{"formula": "MgRuSn₄", "sg": "I4/mcm", "xc": "r2SCAN", "plasma energy ħω_p [eV]": 2.48, "root-mean-square Fermi velocity [×10⁵ m/s]": 4.65, "ρ·λ [×10⁻¹⁶ Ω m²]": 44.3, "minimum unscreened plasma frequency [eV]": 1.72, "Drude plasma energy (maximum over directions) [eV]": 3.55, "ρλ product along the best axis [×10⁻¹⁶ Ω m²]": 24.3}
{"formula": "Co₂Rh₄Pt₃", "sg": "C2/m", "xc": "r2SCAN", "density of states at the Fermi energy [per eV per atom]": 1.02}
{"formula": "Cu₂Au₄ZnIn", "sg": "R-3m", "xc": "r2SCAN", "interband contribution to ε_2 at 0.5 eV": 75, "interband contribution to ε_2 at 0.75 eV": 28, "interband contribution to ε_2 at 1 eV": 10, "interband contribution to ε_2 at 1.25 eV": 5.2, "interband contribution to ε_2 at 1.5 eV": 3.1, "interband contribution to ε_2 at 2 eV": 3.5}
{"formula": "BaSrAuZn", "sg": "F-43m", "xc": "r2SCAN", "enthalpy of formation [eV atom⁻¹]": -0.43}
{"formula": "V₂Ga₅", "sg": "P4/mbm", "xc": "r2SCAN", "remark": "metallic, and in good metals electrons carry most of the heat", "K/μ": 1.27, "v_l [km s⁻¹]": 5.64, "v_t [km s⁻¹]": 3.49, "mean sound velocity v_m [km s⁻¹]": 3.85, "Debye temperature T_D [K]": 460, "lower limit of lattice thermal conductivity [W m-1 K-1]": 1.1}
{"formula": "Rb₃Ca₂H₇", "sg": "I4/mmm", "xc": "r2SCAN", "mean Rb Bader volume [Å3]": 30.1, "mean Ca Bader volume [Å3]": 14.3, "mean H Bader volume [Å3]": 17.2}
{"formula": "AgHgPS₃", "sg": "Cc", "xc": "r2SCAN", "electron effective mass m_n* (density of states) [m_e]": 0.58, "N_C (300 K) [cm⁻³]": 1.1e+19, "ΔE to next CB [eV]": 1.07, "hole effective mass [m_e]": 1.6, "density of states effective mass of holes [m_e]": 2.8, "valence-band effective DOS at 300 K [cm⁻³]": 1.2e+20}
{"formula": "Rb₂TeS₂", "sg": "Cmc2₁", "xc": "r2SCAN+rVV10", "d_NN(Te–S) [Å]": 2.43, "d_NN(Rb–S) [Å]": 3.37}
{"formula": "GeSCl", "sg": "Cm", "xc": "r2SCAN+rVV10", "effective electron mass in the b direction [m_e]": 0.18, "effective mass m_n* for electrons 2° away from [101] [m_e]": 2.4, "electron effective mass at 26° from the c axis [m_e]": 5.5}
{"formula": "C₉H₁₁BO₄", "sg": "P-1", "xc": "HSE06", "calculated band gap [eV]": 4.68}
{"formula": "Rb₄AuI₂Br", "sg": "P2/m", "xc": "r2SCAN+rVV10 shifted to the HSE06 gap", "n_∞": 1.78, "high-frequency dielectric constant": 3.19, "refractive index at 589 nm": 1.85, "static electronic birefringence": 0.007, "589 nm birefringence": 0.011, "Abbe number": 16}
{"formula": "BiSc₆Se₃", "sg": "P2₁/m", "xc": "r2SCAN", "calculated band gap [eV]": 0.00}
{"formula": "AgSnGeTe₃", "sg": "P2₁/m", "xc": "r2SCAN+rVV10", "resistivity–mean free path product along the worst axis [×10⁻¹⁶ Ω m²]": 220}
{"formula": "NbNiTe5", "sg": "Cmcm", "xc": "r2SCAN+rVV10", "plasma energy ħω_p [eV]": 2.95, "root-mean-square Fermi velocity [×10⁵ m/s]": 5.95, "ρ·λ [×10⁻¹⁶ Ω m²]": 36.4, "minimum unscreened plasma frequency [eV]": 1.40, "Drude plasma energy (maximum over directions) [eV]": 4.05, "ρλ product along the best axis [×10⁻¹⁶ Ω m²]": 21.3}
{"formula": "La2Ni16In", "sg": "R3m", "xc": "r2SCAN", "mean atomic volume [Å^3/atom]": 13.2}
{"formula": "Zn₄Ta₂O₉", "sg": "Pbcn", "xc": "r2SCAN", "cohesive energy with SOC [eV atom⁻¹]": 5.39}
{"formula": "LaIrPdAs₂", "sg": "P4/nmm", "xc": "r2SCAN", "density of states at the Fermi energy [per eV per atom]": 0.38}
{"formula": "K₃LiU₃S₈", "sg": "R-3m", "xc": "r2SCAN+rVV10", "centroid of the occupied S 3p PDOS (E_VBM = 0) [eV]": -2.88}
{"formula": "KCrUO₆", "sg": "P2₁/c", "xc": "r2SCAN+U", "average spin moment m_s per Cr site including the moments it induces [Bohr magnetons]": 1}
{"formula": "CaCrF6", "sg": "Fm-3m", "xc": "r2SCAN+U", "valence-band effective DOS at 300 K [cm⁻³]": 8.7e+20, "splitting between the top valence band and the next same-spin band [eV]": 0.01, "separation of the valence-band edges of the two spin channels [eV]": 1.46}
{"formula": "Na₂TlAgF₆", "sg": "R3", "xc": "r2SCAN + SOC", "valence-band spin splitting [meV]": 12, "linear-in-k valence-band spin-splitting parameter [eV Å]": 0.08, "spin splitting Δ_CB [meV]": 0.00}
{"formula": "Sc₃IrGa₂AlGe₂", "sg": "Amm2", "xc": "r2SCAN", "CIELAB lightness": 75, "a*": 1, "CIELAB b*": -2, "metric chroma C*_ab": 2}
{"formula": "PbOsBr₆", "sg": "C2/c", "case": "189Os Mössbauer spectrum", "xc": "r2SCAN+rVV10", "δ(Os) relative to the ¹⁸⁹Ir source [mm/s]": 1.03}
{"formula": "L12 Pd3Pt", "sg": "Pm-3m", "xc": "r2SCAN", "interband contribution to ε_2 at 3 eV": 10, "interband contribution to ε_2 at 5 eV": 4.3}
{"formula": "ordered Sr₀.₇₅Ca₀.₂₅HfO₃", "sg": "Pm", "xc": "r2SCAN", "electron effective mass m* [m_e]": 0.72}
{"formula": "BaCaCoO₄", "sg": "P2₁/m", "xc": "r2SCAN+U", "elastic modulus c11 [GPa]": 121, "elastic modulus c12 [GPa]": 26.7, "elastic modulus c13 [GPa]": 56.3, "elastic modulus c22 [GPa]": 78.9, "elastic modulus c23 [GPa]": 36.0, "elastic modulus c33 [GPa]": 162}
{"formula": "LaRhCuGa₂", "sg": "P4/nmm", "xc": "r2SCAN", "density of states at the Fermi energy [per eV per atom]": 0.50}
{"formula": "Sc₄RuPd₂Sn", "sg": "R-3m", "case": "119Sn Mössbauer spectrum", "xc": "r2SCAN", "isomer shift (IS) at the Sn site relative to CaSnO₃ or SnO₂ [mm/s]": 1.90, "quadrupole splitting ΔE_Q of Sn [mm/s]": 0.01, "electric field gradient V_zz at Sn [×10²¹ V/m²]": -0.086, "EFG asymmetry parameter η at the Sn site": 0.00}
{"formula": "Eu2CuGe4O12", "sg": "P-1", "case": "151Eu Mössbauer spectrum", "xc": "r2SCAN", "isomeric shift of Eu referred to EuF₃ [mm/s]": 1.9}
{"formula": "K₂SiSe₃", "sg": "C2/m", "xc": "r2SCAN+rVV10", "mean K Bader volume [Å3]": 22.5, "mean Si Bader volume [Å3]": 8.5, "mean Se Bader volume [Å3]": 42.4}
{"formula": "Y₂AuZn₃Al₄", "sg": "P-4m2", "xc": "r2SCAN", "remark": "metallic, and in good metals electrons carry most of the heat", "K/μ": 1.94, "v_l [km s⁻¹]": 5.02, "v_t [km s⁻¹]": 2.78, "mean sound velocity v_m [km s⁻¹]": 3.09, "Debye temperature T_D [K]": 348, "lower limit of lattice thermal conductivity [W m-1 K-1]": 0.84}
{"formula": "CsGa(SeO₄)₂", "sg": "P-3", "xc": "r2SCAN", "r2SCAN E_g w/o SOC [eV]": 4.04}